Calculated properties

* Fe-Ru-Pt compound FeRu₃Pt₈ (C2/m, #12): AM05 (remark: not the ground state; doubtful: it includes the strain energy of another functional's geometry) E_f -0.04 eV/atom